Computed values

According to r2SCAN+rVV10, rhombohedral PtCu₂Au₇AlO₂ in No. 160 has a total magnetic moment per atom of 0.00 μ_B/atom.